{"formula": "Al6Ni3CoRu2(010) slab", "sg": "Cmmm", "case": "6.2 Å thick", "xc": "GGA-PBE", "mean NN distance [Å]": 2.483, "slab thickness d between the centres of the outermost atoms [Å]": 4.239, "shortest interatomic distance [Å]": 2.417}
{"formula": "Mg2SnSiN4", "sg": "I-4", "case": "(100) surface, 9.5 Å film", "xc": "GGA-PBE", "mean NN distance [Å]": 1.874, "slab thickness d between the centres of the outermost atoms [Å]": 8.735, "shortest interatomic distance [Å]": 1.725}
{"formula": "AlGa2As3(010) slab", "sg": "Imm2", "case": "18.1 Å thick", "xc": "r2SCAN meta-GGA", "mean NN distance [Å]": 2.442, "slab thickness d between the centres of the outermost atoms [Å]": 16.48, "shortest interatomic distance [Å]": 2.420}
{"formula": "příbramite (CuSbSe2)", "sg": "Pnma", "case": "(010) surface, 10.1 Å film", "xc": "GGA-PBE", "mean NN distance [Å]": 2.439, "slab thickness d between the centres of the outermost atoms [Å]": 8.294, "shortest interatomic distance [Å]": 2.366}
{"formula": "GeSiCSn(11-20) slab", "sg": "P3m1", "case": "7.5 Å thick", "xc": "GGA-PBE", "mean NN distance [Å]": 2.061, "slab thickness d between the centres of the outermost atoms [Å]": 6.919, "shortest interatomic distance [Å]": 1.779}
{"formula": "GeSi3C4(010) slab", "sg": "Cm", "case": "4.3 Å thick", "xc": "GGA-PBE", "mean NN distance [Å]": 1.717, "slab thickness d between the centres of the outermost atoms [Å]": 5.036, "shortest interatomic distance [Å]": 1.309}
{"formula": "ScTaO4", "sg": "C2/c", "case": "(010) surface, 5.4 Å film", "xc": "GGA-PBE", "mean NN distance [Å]": 1.905, "slab thickness d between the centres of the outermost atoms [Å]": 4.404, "shortest interatomic distance [Å]": 1.874}
{"formula": "Co2Sb(100) slab", "sg": "P4/nmm", "case": "9.3 Å thick", "xc": "GGA-PBEsol", "mean NN distance [Å]": 2.442, "slab thickness d between the centres of the outermost atoms [Å]": 7.590, "shortest interatomic distance [Å]": 2.344}
{"formula": "wurtzite cadmium sulfide(10-10) slab", "case": "3.6 Å thick", "xc": "GGA-PBE", "mean NN distance [Å]": 2.470, "slab thickness d between the centres of the outermost atoms [Å]": 1.698, "shortest interatomic distance [Å]": 2.470}
{"formula": "magnesium metastannate (MgSnO3)", "case": "(0001) film, ca. 10 Å thick, outermost magnesium exchanged for cadmium", "xc": "GGA-PBE", "mean NN distance [Å]": 2.052, "separation of the outermost nuclei along the surface normal [Å]": 8.176, "distance from a substituted site to the nearest host atom in the film [Å]": 2.105}
{"formula": "phenacite-type germanium nitride(0001) slab", "case": "4.7 Å thick", "xc": "GGA-PBE", "mean NN distance [Å]": 1.816, "slab thickness d between the centres of the outermost atoms [Å]": 3.852, "shortest interatomic distance [Å]": 1.762}
{"formula": "TiZrSi2(010) slab", "sg": "Pmc21", "case": "10.4 Å thick", "xc": "GGA-PBE", "mean NN distance [Å]": 2.525, "slab thickness d between the centres of the outermost atoms [Å]": 9.324, "shortest interatomic distance [Å]": 2.387}
{"formula": "W2S3Te", "sg": "Pmn21", "case": "sheet, 4-layer stack", "xc": "PBE+D3(BJ)", "mean NN distance [Å]": 2.458, "separation of the outermost nuclei along the surface normal [Å]": 22.76, "average layer spacing d_avg [Å]": 6.409}
{"formula": "Sc2In", "sg": "P63/mmc", "case": "(10-10) surface, 8.6 Å film", "xc": "GGA-PBEsol", "mean NN distance [Å]": 2.924, "slab thickness d between the centres of the outermost atoms [Å]": 7.237, "shortest interatomic distance [Å]": 2.827}
{"formula": "MgS2(11-20) slab", "sg": "R-3m", "case": "9.8 Å thick", "xc": "GGA-PBEsol", "mean NN distance [Å]": 2.235, "slab thickness d between the centres of the outermost atoms [Å]": 7.945, "shortest interatomic distance [Å]": 2.087}
{"formula": "Zn4MgO5(100) slab", "sg": "C2/m", "case": "13.0 Å thick", "xc": "r2SCAN meta-GGA", "mean NN distance [Å]": 2.004, "slab thickness d between the centres of the outermost atoms [Å]": 11.98, "shortest interatomic distance [Å]": 1.847}
{"formula": "PdRuSi4(11-20) slab", "sg": "R-3m", "case": "4.0 Å thick", "xc": "GGA-PBE", "mean NN distance [Å]": 2.418, "slab thickness d between the centres of the outermost atoms [Å]": 2.390, "shortest interatomic distance [Å]": 2.335}
{"formula": "beta-mercury sulfide(110) slab", "sg": "F-43m", "case": "8.3 Å thick", "xc": "r2SCAN meta-GGA", "mean NN distance [Å]": 2.487, "slab thickness d between the centres of the outermost atoms [Å]": 6.669, "shortest interatomic distance [Å]": 2.485}
{"formula": "NiVSi(110) slab", "sg": "F-43m", "case": "9.6 Å thick", "xc": "GGA-PBEsol", "mean NN distance [Å]": 2.304, "slab thickness d between the centres of the outermost atoms [Å]": 7.822, "shortest interatomic distance [Å]": 2.257}
{"formula": "TiHfGe2Si2(110) slab", "sg": "F222", "case": "6.5 Å thick", "xc": "GGA-PBE", "mean NN distance [Å]": 2.528, "slab thickness d between the centres of the outermost atoms [Å]": 6.215, "shortest interatomic distance [Å]": 2.441}
{"formula": "MgSr2B2O6(100) slab", "sg": "C2/m", "case": "8.0 Å thick", "xc": "GGA-PBE", "mean NN distance [Å]": 1.665, "slab thickness d between the centres of the outermost atoms [Å]": 7.768, "shortest interatomic distance [Å]": 1.351}
{"formula": "MoW2(001) slab", "sg": "I4/mmm", "case": "4.7 Å thick", "xc": "GGA-PBEsol", "mean NN distance [Å]": 2.646, "slab thickness d between the centres of the outermost atoms [Å]": 2.868, "shortest interatomic distance [Å]": 2.646}
{"formula": "TaVC2", "sg": "P4/mmm", "case": "(110) surface, 6.5 Å film", "xc": "GGA-PBE", "mean NN distance [Å]": 2.096, "slab thickness d between the centres of the outermost atoms [Å]": 4.494, "shortest interatomic distance [Å]": 1.977}
{"formula": "Al4Cd(10-11) slab", "sg": "R-3m", "case": "10.0 Å thick", "xc": "GGA-PBEsol", "mean NN distance [Å]": 2.751, "slab thickness d between the centres of the outermost atoms [Å]": 8.367, "shortest interatomic distance [Å]": 2.704}
{"formula": "CuNiSi(110) slab", "sg": "F-43m", "case": "3.8 Å thick", "xc": "GGA-PBEsol", "mean NN distance [Å]": 2.285, "slab thickness d between the centres of the outermost atoms [Å]": 2.104, "shortest interatomic distance [Å]": 2.228}
{"formula": "TiWN2(10-10) slab", "sg": "P-3m1", "case": "9.9 Å thick", "xc": "GGA-PBE", "mean NN distance [Å]": 2.056, "slab thickness d between the centres of the outermost atoms [Å]": 8.413, "shortest interatomic distance [Å]": 1.961}
{"formula": "pyrite-type PtBi2", "sg": "Pa-3", "case": "(001) surface, 13.4 Å film", "xc": "GGA-PBEsol", "mean NN distance [Å]": 2.728, "slab thickness d between the centres of the outermost atoms [Å]": 11.57, "shortest interatomic distance [Å]": 2.715}
{"formula": "FeB-type titanium monoboride(010) slab", "case": "6.1 Å thick", "xc": "GGA-PBEsol", "mean NN distance [Å]": 1.998, "slab thickness d between the centres of the outermost atoms [Å]": 4.631, "shortest interatomic distance [Å]": 1.715}
{"formula": "CdSnSbBi", "sg": "R3m", "case": "(11-20) surface, 4.7 Å film", "xc": "GGA-PBEsol", "mean NN distance [Å]": 2.774, "slab thickness d between the centres of the outermost atoms [Å]": 3.312, "shortest interatomic distance [Å]": 2.750}
{"formula": "Sn3S2Se3Te", "sg": "Cm", "case": "sheet, 1 monolayer", "xc": "PBE+D3(BJ)", "mean NN distance [Å]": 2.676, "separation of the outermost nuclei along the surface normal [Å]": 3.535, "cell length a [Å]": 3.800, "b-axis length [Å]": 19.82}
{"formula": "K4OI2", "sg": "I4/mmm", "case": "(100) surface, 13.4 Å film", "xc": "GGA-PBE", "mean NN distance [Å]": 2.901, "slab thickness d between the centres of the outermost atoms [Å]": 10.99, "shortest interatomic distance [Å]": 2.570}
{"formula": "Ga2Sc2Mg(100) slab", "sg": "P4/mbm", "case": "14.5 Å thick", "xc": "GGA-PBEsol", "mean NN distance [Å]": 2.714, "slab thickness d between the centres of the outermost atoms [Å]": 13.11, "shortest interatomic distance [Å]": 2.530}